{"compound": "IrF5", "space_group": "C2/c, no. 15", "system": "(110) surface plane, terminated by F over F and F", "method": "r²SCAN+rVV10", "theoretical forbidden gap width at the crystal surface [eV]": 0.43}
{"compound": "AlSiP3", "space_group": "Pnma, no. 62", "system": "V_Si^{×} center, Si-rich", "method": "r²SCAN", "remark": "ends as P on Si's site beside a vacancy of P", "change in total magnetic moment [Bohr magnetons]": 0.0}
{"compound": "Sc2S2.25Se0.75", "space_group": "Fddd, no. 70", "system": "random-alloy phase", "method": "HSE06", "theoretical electronic band gap [eV]": 1.79}
{"compound": "PdSiTe4", "space_group": "C2/m", "method": "r²SCAN+rVV10", "atomic volume [Å^3/atom]": 26.2}